rev-vdW-DF2 run on dissociation of adsorbed NO into adsorbed N and O on Cu(111) finished: N-O bond length in the transition state (breaking bond) = 1.84 Å, transition-state imaginary-mode wavenumber with immobile slab atoms, sign dropped = 428 1/cm, Bader charge on the adsorbate in the transition state (net) = -1.34 e, ZPE correction to the forward barrier = -0.05 eV
rev-vdW-DF2 run on NO* + * → N* + O* on Si-terminated NiSi2(111), with * a surface site finished: N-O bond length in the transition state (breaking bond) = 1.80 Å, transition-state imaginary-mode wavenumber with immobile slab atoms, sign dropped = 569 1/cm, Bader charge on the adsorbate in the transition state (net) = -2.30 e, ZPE correction to the forward barrier = -0.06 eV
rev-vdW-DF2 run on surface reaction NO(ads) → N(ads) + O(ads) on Al/Ni-terminated NiAl(110) finished: N-O bond length in the transition state (breaking bond) = 1.76 Å, transition-state imaginary-mode wavenumber with immobile slab atoms, sign dropped = 421 1/cm, Bader charge on the adsorbate in the transition state (net) = -2.32 e, ZPE correction to the forward barrier = -0.03 eV
rev-vdW-DF2 run on the reaction NO* → N* + O* on Al/Co-terminated CoAl(110) finished: N-O bond length in the transition state (breaking bond) = 1.68 Å, transition-state imaginary-mode wavenumber with immobile slab atoms, sign dropped = 397 1/cm, Bader charge on the adsorbate in the transition state (net) = -1.82 e, ZPE correction to the forward barrier = -0.05 eV